{"formula": "intermetallic Ni₉RuAl₂", "sg": "P4/mmm", "xc": "r²SCAN", "nearest neighbours (Ni–Al) [Å]": 2.48, "nearest neighbours (Ni–Ni) [Å]": 2.50, "nearest neighbours (Ni–Ru) [Å]": 2.52}
{"formula": "intermetallic Sc₃Mg₂Cu", "sg": "P4/mmm", "xc": "r²SCAN", "nearest neighbours (Sc–Cu) [Å]": 2.78, "nearest neighbours (Sc–Mg) [Å]": 3.20}
{"formula": "Y2PtAg", "sg": "P21/m", "xc": "r²SCAN", "nearest neighbours (Pt–Ag) [Å]": 2.93, "nearest neighbours (Y–Pt) [Å]": 2.96}
{"formula": "yttrium scandium hafnium arsenide (Y₂ScHfAs₄)", "sg": "P2/m", "xc": "r²SCAN", "nearest neighbours (Hf–As) [Å]": 2.74, "nearest neighbours (Sc–As) [Å]": 2.75, "nearest neighbours (Y–As) [Å]": 2.87}
{"formula": "potassium uranium neptunium sulfide (K₂UNpS₄)", "sg": "P2/m", "xc": "r2SCAN+rVV10", "nearest neighbours (U–S) [Å]": 2.82, "nearest neighbours (Np–S) [Å]": 2.83, "nearest neighbours (K–S) [Å]": 3.18}
{"formula": "CsK2HgBr5", "sg": "Immm", "xc": "r2SCAN+rVV10", "nearest neighbours (Hg–Br) [Å]": 2.69, "nearest neighbours (K–Br) [Å]": 3.18, "nearest neighbours (Cs–Br) [Å]": 3.91}
{"formula": "TiVMo2O6", "sg": "R3", "xc": "r2SCAN+U", "nearest neighbours (Ti–O) [Å]": 1.91, "nearest neighbours (V–O) [Å]": 2.08, "nearest neighbours (Mo–O) [Å]": 2.11}
{"formula": "La6PdAg5", "sg": "Cmmm", "xc": "r²SCAN", "nearest neighbours (La–Pd) [Å]": 3.19, "nearest neighbours (La–Ag) [Å]": 3.22}
{"formula": "potassium yttrium gallium iodide (KYGa₂I₆)", "sg": "R3", "xc": "r2SCAN+rVV10", "nearest neighbours (Y–I) [Å]": 3.01, "nearest neighbours (Ga–I) [Å]": 3.16, "nearest neighbours (K–I) [Å]": 3.43}
{"formula": "La2Co2Sn2C", "sg": "C2/m", "xc": "r²SCAN", "nearest neighbours (Co–C) [Å]": 1.71, "nearest neighbours (Co–Sn) [Å]": 2.54, "nearest neighbours (La–C) [Å]": 2.80}
{"formula": "manganese germanide (Mn₁₂Ge₅)", "sg": "R32", "xc": "r²SCAN", "nearest neighbours (Mn–Ge) [Å]": 2.46, "nearest neighbours (Mn–Mn) [Å]": 2.66}
{"formula": "GaAlSeS", "sg": "P3m1", "xc": "r2SCAN+rVV10", "nearest neighbours (Al–S) [Å]": 2.33, "nearest neighbours (Ga–Se) [Å]": 2.44}
{"formula": "Na3PO2S2", "sg": "Pbca", "xc": "r²SCAN", "nearest neighbours (P–O) [Å]": 1.53, "nearest neighbours (P–S) [Å]": 2.06, "nearest neighbours (Na–O) [Å]": 2.24}
{"formula": "calcium copper rhodium oxide (Ca₂CuRh₃O₈)", "sg": "Cm", "xc": "r2SCAN+U", "nearest neighbours (Cu–O) [Å]": 1.89, "nearest neighbours (Rh–O) [Å]": 1.99, "nearest neighbours (Ca–O) [Å]": 2.21}
{"formula": "Mo2Sb2O11", "sg": "R-3m", "xc": "r2SCAN+rVV10", "nearest neighbours (Mo–O) [Å]": 1.70, "nearest neighbours (Sb–O) [Å]": 1.89}
{"formula": "intermetallic Zn₇Al", "sg": "I4/mmm", "xc": "r²SCAN", "nearest neighbours (Zn–Zn) [Å]": 2.72, "nearest neighbours (Zn–Al) [Å]": 2.74}
{"formula": "Sc3Cu8Ga", "sg": "R3m", "xc": "r²SCAN", "nearest neighbours (Cu–Cu) [Å]": 2.44, "nearest neighbours (Sc–Cu) [Å]": 2.81, "nearest neighbours (Cu–Ga) [Å]": 2.82}
{"formula": "strontium iridium zinc silicide (Sr₂Ir₃ZnSi₄)", "sg": "P-4m2", "xc": "r²SCAN", "nearest neighbours (Ir–Si) [Å]": 2.43, "nearest neighbours (Zn–Si) [Å]": 2.50, "nearest neighbours (Sr–Si) [Å]": 3.21}
{"formula": "calcium iridium palladium arsenide (Ca₂Ir₃PdAs₄)", "sg": "P-4m2", "xc": "r²SCAN", "nearest neighbours (Ir–As) [Å]": 2.41, "nearest neighbours (Pd–As) [Å]": 2.54, "nearest neighbours (Ca–As) [Å]": 3.20}
{"formula": "barium yttrium telluride (Ba₅YTe₆)", "sg": "C2/m", "xc": "r2SCAN+rVV10", "nearest neighbours (Y–Te) [Å]": 3.18, "nearest neighbours (Ba–Te) [Å]": 3.42}
{"formula": "intermetallic Ca₂Mg₃Ir₂", "sg": "C2/m", "xc": "r²SCAN", "nearest neighbours (Mg–Ir) [Å]": 2.67, "nearest neighbours (Ca–Ir) [Å]": 2.98}
{"formula": "LaAu2In2", "sg": "P4/nmm", "xc": "r²SCAN", "nearest neighbours (Au–In) [Å]": 2.65, "nearest neighbours (La–In) [Å]": 3.53}
{"formula": "lanthanum palladium platinum nitride (La₆Pd₂PtN)", "sg": "P2₁/c", "xc": "r²SCAN", "nearest neighbours (La–N) [Å]": 2.54, "nearest neighbours (La–Pt) [Å]": 2.89, "nearest neighbours (La–Pd) [Å]": 2.98}
{"formula": "intermetallic Y₂Ir₃Sn₅", "sg": "Cmc2₁", "xc": "r²SCAN", "nearest neighbours (Ir–Sn) [Å]": 2.62, "nearest neighbours (Y–Ir) [Å]": 2.86, "nearest neighbours (Y–Sn) [Å]": 3.12}